We ran PBEsol on Al3Ga (space group Pm-3m) and found that its theoretical energy band gap is 0.00 eV.
When tetragonal beryllium mercury selenide (BeHg4Se5) (space group I-4, tetragonal) (+1.6% biaxial strain in the (100) plane) is calculated with HSE06, the theoretical energy band gap is 0.48 eV.
We ran HSE06 on tetragonal Sc3Fe2Au intermetallic (space group P4/mmm, tetragonal) and found that its theoretical energy band gap is 0.00 eV.
When tetragonal NbPt3 intermetallic (space group I4/mmm, tetragonal) (-1.2% biaxial strain in the (001) plane) is calculated with PBEsol+DMFT, the theoretical energy band gap is 0.00 eV.
When tetragonal K2GeBr6 (space group I4/m, tetragonal) is calculated with LDA, the theoretical energy band gap is 0.87 eV.
We ran evGW@r2SCAN on orthorhombic cesium lead telluride (Cs2PbTe2) (space group Ibam, orthorhombic) and found that its theoretical energy band gap is 2.79 eV.
When trigonal PoAsBr (space group P3m1, trigonal) is calculated with HSE06+D3(BJ), the theoretical energy band gap is 0.41 eV.
When trigonal VPt2SSe5 (space group P3m1, trigonal) (on the lattice of TaPt2SSe5) is calculated with HSE06, the theoretical energy band gap is 0.00 eV.
We ran r2SCAN on tetragonal K4Ca4AsP3 (space group I4mm, tetragonal) and found that its theoretical energy band gap is 2.10 eV.
We ran GAM on tetragonal Pt2NiSn intermetallic (space group P4/mmm, tetragonal) and found that its theoretical energy band gap is 0.00 eV.
When Pb6Ge3Si5 (space group R3m) is calculated with r2SCAN, the theoretical energy band gap is 0.00 eV.
We ran HSE06 on orthorhombic rubidium silver chloride (Rb2AgCl) (space group Cmcm, orthorhombic) (on the lattice of Cs2AgCl) and found that its theoretical energy band gap is 0.00 eV.
When MgInVCl6 (space group P312) is calculated with vdW-DF2, the theoretical energy band gap is 0.00 eV.
When cubic HgSnBi2 intermetallic (space group Fm-3m, cubic) (at 4.5 GPa) is calculated with HSE06, the theoretical energy band gap is 0.00 eV.
When rhombohedral titanium cobalt ruthenium silicide (Ti2CoRuSi2) (space group R3m, rhombohedral) is calculated with HSE06, the theoretical energy band gap is 0.00 eV.
We ran DSH on KNaTlPO4 (space group I-4) and found that its theoretical energy band gap is 6.51 eV.